compound, space group, system, functional, remark, surface energy γ [J/m²]
orthorhombic LiSrAs (lithium strontium arsenide), "Pnma, orthorhombic", (1 0 0)-oriented surface, r²SCAN+rVV10, -, 0.90
monoclinic Ag2HgSiSe2S2, "C2, monoclinic", (1 0 0)-oriented surface, r²SCAN, may be polar, 0.77
monoclinic CdZn2S3 (cadmium zinc sulfide), "Cc, monoclinic", (2 2 -1)-oriented surface, r²SCAN, may be polar, 0.68
Ce2Sb, I4/mmm, (211) surface, r²SCAN, -, 0.89
monoclinic GdAuTe2 (gadolinium gold telluride), "C2/m, monoclinic", (0 0 1)-oriented surface, r²SCAN, -, 0.16
chalcopyrite MgSiAs2, -, (1 0 2)-oriented surface, r²SCAN, -, 0.75
orthorhombic Fe2CoB2 (iron cobalt boride), "Cmmm, orthorhombic", (1 0 1)-oriented surface, r²SCAN, -, 2.28
Fe5Pt, Cmmm, (101) surface, r²SCAN, -, 2.48
Nd2Zn15Ge2, R-3m, (11-20) surface, r²SCAN, -, 0.91
Sc3AlO6, R-3, (11-23) surface, r²SCAN+rVV10, -, 1.74
CaMg2F6, P42/mnm, (103) surface, r²SCAN, -, 0.71
cubic Hg2Nb2O7 (mercury niobium oxide), "Fd-3m, cubic", (3 3 1)-oriented surface, r²SCAN, -, 0.94
AlSe, R3m, (11-20) surface, r²SCAN+rVV10, -, 0.87
orthorhombic K2MgTe2 (potassium magnesium telluride), "Ibam, orthorhombic", (1 3 0)-oriented surface, r²SCAN+rVV10, -, 0.30
tetragonal AgZnInTe3 (silver zinc indium telluride), "I-42d, tetragonal", (1 1 0)-oriented surface, r²SCAN+rVV10, -, 0.39
monoclinic Zn3Se2S, "Cc, monoclinic", (0 1 0)-oriented surface, r²SCAN, -, 0.45